crystal	space group	case	functional	surface energy [J/m²]
orthorhombic As3 Ni5 Sr1	Cmcm	(001)-oriented surface, NM calculation	r2SCAN	1.3